Computed values

Si0.5Ge0.5(100)-(2×1), with one H on each dimer atom, then modified (H replaced by F: 6.5 per nm²), recoil ejection of SiF3 from the surface, kick along the outward normal to the group SiF3 as a whole, which has 1 Si-Ge bond to the surface and whose Si lies 0.98 Å below the highest atom, 1.22 nm² cell at 0 K / r2SCAN molecular dynamics (remark: not checked against measurements) / estimated kinetic energy of outward center-of-mass motion of escaped SiF3 for a recoil of 3.594 eV: 0.01 eV / estimated kinetic energy of outward center-of-mass motion of escaped SiF3 for a recoil of 3.792 eV: 0.22 eV / estimated kinetic energy of outward center-of-mass motion of escaped SiF3 for a recoil of 4.259 eV: 0.74 eV